Simulation summary

According to r2SCAN, with the LDA for the positron, Cu<sub>4</sub>Er<sub>3</sub>Ge<sub>4</sub> in Immm, No. 71 has a positron bulk lifetime τ<sub>b</sub> of 145 ps.
At the r²SCAN level, In<sub>2</sub>SrO<sub>4</sub> in Fd-3m, No. 227 shows a formation energy from the elements of -2.2 eV per atom.
According to r²SCAN, Ta<sub>2</sub>Nd<sub>2</sub>O<sub>7</sub>Cl<sub>2</sub> in C2/m, No. 12 has an elastic shear modulus of 64 GPa and a Young's modulus of 166 GPa.
At the HSE level, AgIrS2 in R-3m shows a calculated smallest direct band-gap energy E<sub>g</sub>,dir of 2.14 eV and a bandgap calculated with spin–orbit coupling (SOC) of 1.85 eV.
At the r2SCAN+rVV10 level, the (0001) surface of In4Se3S in P63/mmc shows a semilocal IP of 5.65 eV and a depth of the conduction band minimum below the vacuum level in semilocal DFT of 4.69 eV.
According to HSE06, as a correction to r2SCAN+rVV10, the (10-10) surface of Er3CuSnS7 in P63 (remark: 4f levels left out) has an ionisation energy (IE) of the most stable crystal face calculated with HSE06 of 6.21 eV and a HSE06 electron affinity of 3.71 eV.
At the GGA-PBEsol level, LiBa3Ir2O9 in P63/mmc shows a calculated band gap of 0.0 eV.
According to r²SCAN, Bi<sub>4</sub>Pt<sub>3</sub>Te<sub>2</sub> (0001) in P31m, No. 157 has an E<sub>ad</sub> (intact H<sub>2</sub>O, r2SCAN) of -0.13 eV.
According to G0W0 with spin-orbit coupling, Na2ZnCl4 in Pnma has a calculated band gap of 8.0 eV.
According to r²SCAN, orthorhombic HfCaO<sub>3</sub> (121) has a γ<sub>surf</sub> of 1.5 J/m2.
At the r²SCAN level, O-phase AlNbTi<sub>2</sub> (221) shows a γ<sub>surf</sub> of 2.1 J/m2.
According to r²SCAN, Ni<sub>3</sub>W<sub>2</sub>Si Laves phase (11-20) (remark: on (11−20), S nearest to Ni and W, H to Ni) has a DFT-r2SCAN reaction barrier for H<sub>2</sub>S dissociation from the adsorbed molecular precursor of 0.10 eV.
According to r2SCAN+rVV10, neutral V<sub>Cd</sub> in ZnCdMg<sub>2</sub>S<sub>4</sub> in I-42m, No. 121 has a M<sub>tot</sub>(with vacancy) − M<sub>tot</sub>(pristine) of 0.00 μB.
At the GGA-PBEsol level, CuMgAs in Pnma, No. 62 shows an elastic shear modulus of 39 GPa and a Young's modulus of 101 GPa.
According to r²SCAN, Ni<sub>2</sub>ThTb in Amm2, No. 38 (remark: 4f levels left out) has a calculated band gap of 0.0 eV.
According to r²SCAN, AgZnAl2 in R-3m has a formation energy from the elements of 0.0 eV per atom.